DFT results

According to r²SCAN, an O atom (bonded to 1 In and 3 Ga; 3.70 Å from the defect) at interstitial H (charge -1; as H on metal; nearest metals Ga at 1.7 Å, Zn at 1.8 Å, Ga at 2.5 Å, In at 2.9 Å and In at 3.2 Å) in amorphous InGaZnO4 (cooled at 3 K/ps) (remark: not checked against measurements; a learned potential made the glass; usually not the lowest form at this charge; without the cell's charged background, about 0.2 eV higher per unit of positive charge; with the core hole its sign may differ) has an initial-state O 1s binding energy relative to the average for oxygen in the defect-free film of 0.07 eV and an initial-state O 1s core-level binding energy shift relative to the same atom in the defect-free structure of -0.25 eV.
According to r²SCAN, an O atom (bonded to 3 Ga; 2.59 Å from the defect) at an O vacancy (charge 0; the missing O was bonded to 1 Ga and 2 Zn; nearest metals Zn at 1.3 Å, Ga at 1.8 Å, Zn at 2.8 Å, Ga at 3.0 Å and Zn at 3.1 Å) in amorphous Ga-Zn oxide (Ga:Zn = 2:1) (remark: not checked against measurements; a learned potential made the glass; includes a lasting rearrangement of the glass; with the core hole its sign may differ) has an initial-state O 1s binding energy relative to the average for oxygen in the defect-free film of -1.09 eV and an initial-state O 1s core-level binding energy shift relative to the same atom in the defect-free structure of -0.46 eV.
According to r²SCAN, an O atom (bonded to 2 In and 1 Ga; 3.23 Å from the defect) at interstitial H (charge -1; as H on metal; nearest metals In at 1.8 Å, In at 2.6 Å, In at 3.2 Å, In at 3.4 Å and Ga at 3.4 Å) in non-crystalline In–Ga–Zn oxide with [In]:[Ga]:[Zn] = 1:2:1 (remark: not checked against measurements; a learned potential made the glass; usually not the lowest form at this charge; without the cell's charged background, about 0.2 eV higher per unit of positive charge; with the core hole its sign may differ) has an initial-state O 1s binding energy relative to the average for oxygen in the defect-free film of 0.17 eV and an initial-state O 1s core-level binding energy shift relative to the same atom in the defect-free structure of -0.31 eV.
At the r²SCAN level, an O atom (bonded to 3 In; 2.71 Å from the defect) at interstitial H (charge -1; as H on metal; nearest metals In at 1.9 Å, In at 2.0 Å, In at 2.4 Å, Ga at 2.7 Å and Ga at 3.2 Å) in amorphous In-Ga oxide (In:Ga = 2:1) (remark: not checked against measurements; a learned potential made the glass; usually not the lowest form at this charge; without the cell's charged background, about 0.2 eV higher per unit of positive charge; with the core hole its sign may differ) shows an initial-state O 1s binding energy relative to the average for oxygen in the defect-free film of -0.49 eV and an initial-state O 1s core-level binding energy shift relative to the same atom in the defect-free structure of -0.08 eV.